Mo2Si in I4/mcm by r2SCAN -> average QTAIM charge of Mo 0.34 e, average QTAIM charge of Si -0.68 e
AuCu3-type Pb3La by r2SCAN -> N_5d(EF) of La in states/(eV·La atom) 0.60, N_4f(EF) of La in states/(eV·La atom) 0.26, N_6s(EF) of Pb in states/(eV·Pb atom) 0.083, N_6p(EF) of Pb in states/(eV·Pb atom) 0.57
VNi3Se3S in R3m by r2SCAN -> electronic DOS at the Fermi energy 0.35 per eV per atom
ZnRh2Ti in Fm-3m by r2SCAN -> average Bader volume of Ti 9.0 Å^3, average Bader volume of Rh 17.6 Å^3, average Bader volume of Zn 11.1 Å^3
ordered Sn0.75Ge0.25 in P-4m2 by r2SCAN -> V/N 32.0 A^3/atom
Ga2Pt3Sc in P63/mmc by r2SCAN -> distance between the nearest platinum and gallium atoms 2.54 Å, distance between the nearest scandium and platinum atoms 2.87 Å
Ni4SnSb12 in Im-3 by r2SCAN -> enthalpy of formation -0.07 eV atom⁻¹
Nb2CrMn in Fm-3m by r2SCAN -> bulk modulus 202 GPa